First-principles data

A (111) slab of L12 Ni₃Fe (slab thickness = 10.2 Å) was studied in vdW-DF-C09 (remark: doubtful: it includes the strain energy of another functional's geometry), where its E_surf equals 2.82 J/m^2. The (0001) surface of YbMg2Sb2 (P-3m1) (14.8 Å film) was studied in MACE-MPA-0+D3(BJ) (machine-learned potential), where its E_surf equals 0.82 J/m^2. Within PBE, a (001) slab of orthorhombic MgAg₂ (No. 63) (slab thickness = 4.8 Å) (remark: doubtful: it includes the strain energy of another functional's geometry) is found to have an E_surf of 0.71 J/m^2. A (110) slab of β-Ga₂O₃ (No. 12) (slab thickness = 9.0 Å) was studied in PBE+D3(BJ) (remark: doubtful: it includes the strain energy of another functional's geometry), where its E_surf equals 1.68 J/m^2. Within PBEsol, a (0001) slab of hexagonal HfZr₃ (No. 194) (slab thickness = 10.2 Å) is found to have an E_surf of 1.82 J/m^2. Within PET-OMat-S (machine-learned potential), the (100) surface of Ga2AlNAs2 (Imm2) (5.6 Å film) is found to have an E_surf of 0.67 J/m^2. A (010) slab of orthorhombic In₃P₂As (No. 44) (slab thickness = 19.2 Å) was studied in PET-MAD-S 1.6+D3(BJ) (machine-learned potential), where its E_surf equals 0.86 J/m^2. Within SCAN, a (110) slab of cubic Mg₂Si (No. 225) (slab thickness = 11.2 Å) (remark: doubtful: it includes the strain energy of another functional's geometry) is found to have an E_surf of 0.93 J/m^2. A (112̄0) slab of 2H-CuGaO₂ (No. 194) (slab thickness = 4.5 Å) was studied in PBE+U (remark: doubtful: it includes the strain energy of another functional's geometry), where its E_surf equals 1.06 J/m^2. Within RPBE, a (001) slab of rocksalt InN (No. 225) (slab thickness = 4.7 Å) is found to have an E_surf of 0.68 J/m^2. Measurements on Fe (Im-3m) find a mean surface energy of 2.1 J/m² (generally measured just below the melting point). Within r²SCAN, a (110) slab of bcc Fe (slab thickness = 9.8 Å) (remark: doubtful: it includes the strain energy of another functional's geometry) is found to have an E_surf of 2.44 J/m^2. Within PET-OMat-S (machine-learned potential), a (112̄0) slab of rhombohedral NaBiS₂ (No. 166) (slab thickness = 6.1 Å) is found to have an E_surf of 0.62 J/m^2. Within LDA, the (110) surface of YScN2 (P4/mmm) (9.4 Å film) (remark: doubtful: it includes the strain energy of another functional's geometry) is found to have an E_surf of 1.23 J/m^2. The (110) surface of Na2BrCl (P4/mmm) (11.5 Å film) was studied in PBE+D3(BJ) (remark: doubtful: it includes the strain energy of another functional's geometry), where its E_surf equals 0.27 J/m^2. A (112̄0) slab of rhombohedral PbSiGe₂ (No. 160) (slab thickness = 4.2 Å) was studied in PBEsol, where its E_surf equals 0.64 J/m^2. Within PBE, the (100) surface of ZrTiSi2 (Pmn21) (3.7 Å film) is found to have an E_surf of 1.88 J/m^2. Within r²SCAN, the (110) surface of Ra (Im-3m) (14.3 Å film) is found to have an E_surf of 0.27 J/m^2. A (100) slab of orthorhombic Ru₂CoCuAl₂ (No. 65) (slab thickness = 8.2 Å) was studied in r²SCAN (remark: doubtful: it includes the strain energy of another functional's geometry), where its E_surf equals 2.28 J/m^2. The (010) surface of Ag2CuSn (P21/m) (6.9 Å film) was studied in r²SCAN (remark: doubtful: it includes the strain energy of another functional's geometry), where its E_surf equals 0.74 J/m^2. The (100) surface of R-Nb2O5 (C2/m) (19.3 Å film) was studied in PBEsol, where its E_surf equals 0.77 J/m^2. Within LDA, a (112̄0) slab of rhombohedral In₂Al₃Sb₅ (No. 160) (slab thickness = 8.9 Å) (remark: doubtful: it includes the strain energy of another functional's geometry) is found to have an E_surf of 0.60 J/m^2. A (001) slab of orthorhombic KNaTe (No. 62) (slab thickness = 9.4 Å) was studied in PBE, where its E_surf equals 0.26 J/m^2. In experiments on ZrO2 (monoclinic, P21/c), the mean surface energy is 2.9 J/m² (surface enthalpy, hydrated surface, averaged over facets, calorimetry on nanoparticles). The (100) surface of ZrO2 (C2/m) (6.3 Å film) was studied in MACE-MPA-0 (machine-learned potential), where its E_surf equals 0.54 J/m^2. A (100) slab of orthorhombic Hf₂PbSi (No. 31) (slab thickness = 5.9 Å) was studied in PBEsol (remark: doubtful: it includes the strain energy of another functional's geometry), where its E_surf equals 1.46 J/m^2.